DFT results

formula, system, theory, theoretical smallest direct gap [eV], experiment
β-BaCu2S2, +1% uniaxial deformation along [100], PBE+D3, 0.333, "unstrained BaCu2S2 (α, Pnma): band gap 2.3 eV"